Calculated properties

Compound & Symmetry & Case & Method & Remark & Result & expt. \\
\hline
Ca₂Pt₃O₈ & No. 166 & - & HSE06 & - & theoretical minimum direct energy gap 3.07 eV & - \\
2L-CuSe₂Cl & - & - & r²SCAN+rVV10 & - & energy per unit area required to separate the layers 0.283 J m⁻²; ks 21.1 GPa/nm; interlayer gap between outermost atomic planes 2.31 Å & - \\
SrS(100) covered by CaO₂(001) & - & - & r²SCAN+rVV10 & - & work per unit area to separate the interface into two free surfaces 0.475 J m⁻²; shortest film–substrate distance 2.58 Å; interfacial dipole -0.163 eV & - \\
Ca₂Si(011) covered by LiTa₃O₈(110), lattice match 2 & - & - & r²SCAN+rVV10 & - & work per unit area to separate the interface into two free surfaces 1.18 J m⁻²; shortest film–substrate distance 2.18 Å; interfacial dipole 2.76 eV & - \\
HfGe₂ deposited on GaAs(001) & - & - & r²SCAN with HSE06 band edges & this method failed a lab check: a barrier's change between two contacts on one III–V crystal; this method failed a lab check: a barrier's change between two nitrides or other such compounds on Si or Ge & n-type Schottky barrier 0.809 eV; p-type Schottky barrier 0.417 eV & - \\
TlCl(110) on top of TlBr(110) & - & - & r²SCAN+rVV10 with HSE06 band edges & - & band offset VBM(film) − VBM(substrate) -0.377 eV; band offset CBM(film) − CBM(substrate) 0.0381 eV & - \\
bilayer Ca(OH)2 & - & - & r²SCAN+rVV10 & - & energy per unit area required to separate the layers 0.450 J m⁻²; ks 30.6 GPa/nm; interlayer gap between outermost atomic planes 0.557 Å & - \\
TiCoSb(110) on top of MgO(100), lattice match 2 & - & - & r²SCAN+rVV10 with HSE06 band edges & - & band offset VBM(film) − VBM(substrate) 3.48 eV; band offset CBM(film) − CBM(substrate) -1.81 eV & - \\
ScOBr/PtO₂ van der Waals heterostructure & - & - & r²SCAN+rVV10 with HSE06 band edges & - & band offset CBM(top layer) − CBM(bottom layer) 1.54 eV & - \\
GaSb(110) on top of cubic HfO₂(110) & - & - & r²SCAN+rVV10 with HSE06 band edges & - & band offset VBM(film) − VBM(substrate) 3.43 eV; band offset CBM(film) − CBM(substrate) -1.38 eV & - \\
ScTe3 & P21/m & - & r²SCAN+rVV10 & - & shear modulus μ 15 GPa; Young's modulus E 39 GPa & - \\
Pm-3m LaPd3(110) on P63/m Ba4Ta2O9(10-10), fit 2 & - & - & r²SCAN+rVV10 & - & shortest film–substrate distance 2.43 Å; interfacial dipole 1.53 eV & - \\
AgLaOS(102) covered by TiS₃(001) & - & - & r²SCAN+rVV10 & - & work per unit area to separate the interface into two free surfaces 0.506 J m⁻²; shortest film–substrate distance 2.61 Å; interfacial dipole 0.323 eV & - \\
Ga₂AsP(100) [zincblende (110)] on top of BaPdS₂(110) & - & - & r²SCAN+rVV10 with HSE06 band edges & - & band offset VBM(film) − VBM(substrate) 0.390 eV; band offset CBM(film) − CBM(substrate) 0.947 eV & - \\
GaSe(0001) (P6₃/mmc) on top of Si(111) & - & - & r²SCAN+rVV10 with HSE06 band edges & - & band offset VBM(film) − VBM(substrate) -0.270 eV; band offset CBM(film) − CBM(substrate) 0.408 eV & the interface of Si with GaSe: valence band offset 0.74 eV (in size), conduction band offset 0.2 eV (GaSe's edge is the higher, amorphous Si on cleaved GaSe, photoemission) \\
rhombohedral MoS₂(0001) covered by Li(111) & - & - & r²SCAN+rVV10 & - & shortest film–substrate distance 2.41 Å; interfacial dipole -1.88 eV & - \\
SiC(110) (F4̄3m) covered by Ir(110) & - & - & r²SCAN+rVV10 & this method failed a lab check: work of separation & work per unit area to separate the interface into two free surfaces 4.25 J m⁻² & - \\
chalcopyrite zinc germanium diphosphide & - & gap: HSE06, wavelength: 589, thickness: 500 & r²SCAN with independent particles and HSE06's gap, at long wavelengths & - & n(0) (IPA) 3.15; static birefringence Δn (IPA) 0.022 & refractive index 3.09 (chalcopyrite), size of the birefringence 0.0397 (single crystal, long-infrared value) \\
Sn₃Ir gate electrode on HfO₂ & - & - & r²SCAN with HSE06 band edges & a learned potential made the glass; doubtful & p-type Schottky barrier 3.73 eV & - \\
Si(100) covered by BaCu₂O₂(001), lattice match 2 & - & - & r²SCAN+rVV10 & - & work per unit area to separate the interface into two free surfaces 2.13 J m⁻²; shortest film–substrate distance 1.65 Å; interfacial dipole -2.68 eV & - \\
WS₂(0001) covered by Ag(111), lattice match 2 & - & - & r²SCAN+rVV10 & - & shortest film–substrate distance 2.75 Å; interfacial dipole 0.260 eV & - \\
cubic ZnS(111)A covered by Ag(111) & - & - & r²SCAN+rVV10 & - & shortest film–substrate distance 2.45 Å; interfacial dipole -0.485 eV & - \\
GaAs–Al₀.₆₂₅Ga₀.₃₇₅As₀.₈₁₂₅P₀.₁₈₇₅ heterointerface, coherently strained to (001)-oriented GaAs & - & - & HSE06 + SOC & - & band offset CBM(second layer) − CBM(first layer) 0.194 eV; band offset VBM(first layer) − VBM(second layer) 0.424 eV; theoretical energy gap of the first layer 1.30 eV; theoretical energy gap of the second layer 1.92 eV & - \\
NaNO₃(0001) on top of tetragonal GeO₂(101) & - & - & r²SCAN+rVV10 with HSE06 band edges & - & band offset VBM(film) − VBM(substrate) 0.0126 eV; band offset CBM(film) − CBM(substrate) 1.39 eV & - \\
MgWO₄(110) covered by Sr₃GeO(100) & - & - & r²SCAN+rVV10 & - & work per unit area to separate the interface into two free surfaces 1.22 J m⁻²; shortest film–substrate distance 2.45 Å; interfacial dipole -1.73 eV & - \\
C49 hafnium disilicide & - & - & r²SCAN & - & energy liberated by reaction with solid Al 0.02 eV per Al atom; first-stage gravimetric Al uptake capacity 34.5 % & - \\
Mg₂GeO₄(110) on top of Ba₄Ta₂O₉(101̄0), lattice match 2 & - & - & r²SCAN+rVV10 with HSE06 band edges & - & band offset VBM(film) − VBM(substrate) -2.36 eV; band offset CBM(film) − CBM(substrate) -2.71 eV & - \\
P-3m1 Mg3Sb2(10-11) on Pnma SnSe(100) & - & - & r²SCAN+rVV10 & - & work per unit area to separate the interface into two free surfaces 0.504 J m⁻²; shortest film–substrate distance 2.64 Å; interfacial dipole -0.0607 eV & - \\
Sb₂Se₃(101) covered by TiAlN₂(110) [rock salt (100)], lattice match 2 & - & - & r²SCAN+rVV10 & this method failed a lab check: work of separation & work per unit area to separate the interface into two free surfaces 0.867 J m⁻² & - \\
BaCu₂O₂(100) covered by K₂PtCl₆(111) & - & - & r²SCAN+rVV10 & - & work per unit area to separate the interface into two free surfaces 0.586 J m⁻²; shortest film–substrate distance 2.20 Å; interfacial dipole 1.45 eV & - \\
Fm-3m Ag(111) on Pnma Ca2SiO4(010), fit 2 & - & - & r²SCAN+rVV10 & - & shortest film–substrate distance 2.38 Å; interfacial dipole 1.65 eV & - \\
YTaO₄(111̄) covered by VB₂(101̄2), lattice match 2 & - & - & r²SCAN+rVV10 & this method failed a lab check: work of separation & work per unit area to separate the interface into two free surfaces 1.80 J m⁻² & - \\